Computed values

transition-state theory on HSE06-D3(BJ)//r2SCAN+rVV10 predicts that the reaction HfCl4 → HfCl3* + Cl* at a full inhibitor layer of butyltrihydroxysilane (bound by Si(nBu)(OH)3 + OH* → SiC4H11O3* + H2O; 4.2 per nm²) on amorphous HfO2 with 6.7 OH per nm² (1.19 nm² cell, gas at 10 Pa) (remark: not checked against measurements; a lower path may exist; from a constrained structure, not a true saddle; one patch of a glass that a learned potential made; the product can fall back, so it assumes a further step that takes 1 s; the reference layer relaxed to a lower form; the top is only an upper limit; the top may be a constrained point on the way into the layer; with estimated vibrations) has a log10 of the net rate per site in s⁻¹, ignoring competing reactions (150 °C) of -12.7, a log10 of the net rate per site in s⁻¹, ignoring competing reactions (250 °C) of -12.9 and a log10 of the net rate per site in s⁻¹, ignoring competing reactions (350 °C) of -13.0. transition-state theory on ωB97M-V//r2SCAN+rVV10 predicts that the reaction Ru(tmm)(CO)3 → Ru(tmm)(CO)2* + CO (Ru(tmm)(CO)3 = tricarbonyl(trimethylenemethane)ruthenium) at a full inhibitor layer of 1,3-diisopropylimidazol-2-ylidene (bound by IiPr + H* → C9H17N2*; 0.7 per nm²) on methylated amorphous SiO2 (a model of SiOCH), with 2.8 Si-CH3 and 1.4 OH per nm² (1.45 nm² cell, gas at 10 Pa) (remark: not checked against measurements; from a constrained structure, not a true saddle; one patch of a glass that a learned potential made; the slab may have a lower form; with estimated vibrations) has a log10 of the net rate per site in s⁻¹, ignoring competing reactions (150 °C) of -25.1, a log10 of the net rate per site in s⁻¹, ignoring competing reactions (250 °C) of -20.4 and a log10 of the net rate per site in s⁻¹, ignoring competing reactions (350 °C) of -17.2. transition-state theory on optB88-vdW//r2SCAN+rVV10 gives the reaction Ru(acac)3 → C15H20O6Ru* + H* (by C-H scission; Ru(acac)3 = tris(acetylacetonato)ruthenium) at a full inhibitor layer of butanethiol (bound by BuSH → C4H9S* + ½ H2; 5.7 per nm²) on bare Ru(0001) surface (at a gas pressure of 10 Pa, in a 1.57 nm² simulation cell) (remark: not checked against measurements; a surface atom is drawn up, over an unknown barrier; from a constrained structure, not a true saddle; the final products' energy is unknown; with estimated vibrations) a log10 of the net rate per site in s⁻¹, ignoring competing reactions (150 °C) of -39.7, a log10 of the net rate per site in s⁻¹, ignoring competing reactions (250 °C) of -33.4 and a log10 of the net rate per site in s⁻¹, ignoring competing reactions (350 °C) of -29.1. transition-state theory on r2SCAN+rVV10 predicts that the reaction Hf(NMe2)4 → Hf(NMe2)3* + NMe2* (Hf(NMe2)4 = tetrakis(dimethylamido)hafnium) at a full inhibitor layer of butanoic acid (bound by nPrCOOH → C4H7O2* + ½ H2; 6.1 per nm²) on bare Cu(111) surface (at a gas pressure of 10 Pa, in a 1.48 nm² simulation cell) (remark: not checked against measurements; a lower path may exist; a structure isn't fully relaxed; from a constrained structure, not a true saddle; the final products' energy is unknown; the inhibitors move aside, over an unknown barrier; with estimated vibrations) has a log10 of the net rate per site in s⁻¹, ignoring competing reactions (150 °C) of -72.5, a log10 of the net rate per site in s⁻¹, ignoring competing reactions (250 °C) of -59.7 and a log10 of the net rate per site in s⁻¹, ignoring competing reactions (350 °C) of -50.9.